{"formula": "ZnCuRhY3Mg3", "sg": "P3", "case": "point defect V_{Y}^{0}, cell size N_atoms = 27", "xc": "DFT-HSE06", "density of electronic states g(E) within roughly 0.4 eV on either side of the Fermi level [states/eV per atom]": 0.618}